{"compound": "CrRh2", "space_group": "Cmcm", "system": "(010) surface, 13.7 Å film", "method": "r2SCAN meta-GGA", "work function φ [eV]": 4.97}
{"compound": "Y2Pd4Sn", "space_group": "R-3m", "system": "(10-11) surface, 7.7 Å film", "method": "DFT (PBEsol)", "work function φ [eV]": 3.29}
{"compound": "GeMoSi3W", "space_group": "Cmcm", "system": "(0 1 0) slab, 7.9 Å thick film", "method": "DFT (PBEsol)", "work function φ [eV]": 4.46}
{"compound": "La2Ni", "space_group": "C2/m", "system": "(1 1 0) slab, 7.0 Å thick film", "method": "BLYP", "remark": "doubtful: the cells may differ in a second way, such as a distortion that only some of them made, so their differences needn't come from the stated change", "work function φ [eV]": 1.34}
{"compound": "Cu5NiPt4", "system": "slab cut parallel to the (100) plane, thickness: approx. 13 Å, indexing: ordered cell", "method": "DFT (PBEsol)", "work function φ [eV]": 5.04}
{"compound": "MoP", "space_group": "I4_1md", "system": "(1 1 0) slab, 4.5 Å thick film", "method": "BEEF-vdW", "work function φ [eV]": 5.11}
{"compound": "Cu2Pt", "space_group": "P-3m1", "system": "(11-20) slab, 8.0 Å thick film", "method": "r2SCAN+SOC", "work function φ [eV]": 4.70}
{"compound": "CaPtSn", "space_group": "P-62m", "system": "(10-10) surface, 12.7 Å film", "method": "r2SCAN+SOC", "work function φ [eV]": 3.06}
{"compound": "AlIn2Sc5", "space_group": "I4/mmm", "system": "(1 0 0) slab, 11.1 Å thick film", "method": "r2SCAN+D3(BJ)-ATM", "work function φ [eV]": 3.59}
{"compound": "Cr8Ru5", "system": "slab cut parallel to the (10-11) plane, approximately 8 Å thick, with Mo on the outermost Cr sites", "method": "DFT (PBEsol)", "work function φ [eV]": 4.47}
{"compound": "VCrFe2", "space_group": "F-43m", "system": "(110) surface, 8.0 Å film", "method": "r2SCAN meta-GGA", "remark": "doubtful", "work function φ [eV]": 4.82}
{"compound": "CoCuPt", "space_group": "I4mm", "system": "(1 0 0) slab, 10.6 Å thick film", "method": "DFT (PBEsol)", "work function φ [eV]": 4.82}
{"compound": "RuPtO4", "space_group": "P21/c", "system": "(010) surface, 9.0 Å film", "method": "DFT (PBEsol)", "work function φ [eV]": 6.24}
{"compound": "Co2NiSi5V", "space_group": "P3m1", "system": "(11-20) slab, 3.8 Å thick film", "method": "r2SCAN+rVV10", "work function φ [eV]": 4.77}
{"compound": "AsCoNi", "space_group": "P-62m", "system": "(10-10) slab, 10.4 Å thick film", "method": "SG4", "work function φ [eV]": 4.68}
{"compound": "BaGaPt", "space_group": "P2_13", "system": "(0 0 1) slab, 6.8 Å thick film", "method": "HSE06 hybrid DFT", "work function φ [eV]": 2.81}
{"compound": "GdScGe", "space_group": "I4/mmm", "system": "(100) surface, 8.4 Å film", "method": "DFT (PBEsol)", "work function φ [eV]": 3.33}
{"compound": "Al8Co2Fe", "space_group": "Immm", "system": "(0 0 1) slab, 10.6 Å thick film", "method": "DFT (PBEsol)", "remark": "not the ground state", "work function φ [eV]": 4.57}
{"compound": "Al4Mo2Sc", "space_group": "I4/mmm", "system": "(1 0 1) slab, 8.2 Å thick film", "method": "HSE06 hybrid DFT", "work function φ [eV]": 4.62}
{"compound": "NiPdSb", "space_group": "F-43m", "system": "(1 1 0) slab, 10.4 Å thick film", "method": "HSE06 hybrid DFT", "work function φ [eV]": 4.72}
{"compound": "L12-ordered AgCu3", "system": "(1 1 1) slab, 6.4 Å thick film", "method": "DFT (PBEsol)", "work function φ [eV]": 4.88}
{"compound": "Cu3Si", "space_group": "P6_3/mmc", "system": "(0001) slab, 8.1 Å thick film", "method": "r2SCAN meta-GGA", "remark": "doubtful", "work function φ [eV]": 4.81}
{"compound": "HfSnZr", "space_group": "P-62m", "system": "(10-10) slab, 20.0 Å thick film", "method": "DFT (PBEsol)", "work function φ [eV]": 3.92}
{"compound": "Al2CGa", "space_group": "P6_3/mmc", "system": "(10-10) slab, 13.2 Å thick film", "method": "GAM", "work function φ [eV]": 3.77}